- tetragonal perovskite potassium manganese trifluoride (space group I4/mcm): hybrid DFT (HSE06) (remark: not the ground state) theoretical E_gap 3.9 eV
- La2OSeF2 (space group R-3m), at 12 GPa: hybrid DFT (HSE06) theoretical E_gap 4.0 eV
- BaSr2Mg3O6 (space group C2): HLE16 theoretical E_gap 5.0 eV
- C6F4I2 (space group P21/c), -1% biaxial strain in the (001) plane: r2SCAN+D3(BJ) theoretical E_gap 3.3 eV